Compound  Case  Method  Remark  Nuclear quadrupole coupling constant C_Q of ¹⁷O [MHz]
reduced-density amorphous InGaZnO₄ (ρ = 5.53 g cm⁻³)  O atom (bonded to 3 In and 1 Ga; to 2 In and 2 Ga without the defect; 3.97 Å from the defect) at interstitial H (charge +1; as a hydroxyl; nearest metals In at 2.6 Å, In at 2.7 Å, Zn at 2.8 Å, Zn at 3.0 Å and In at 3.1 Å)  HSE06 on r2SCAN geometries  such values missed their lab check; a learned potential made the glass  2.84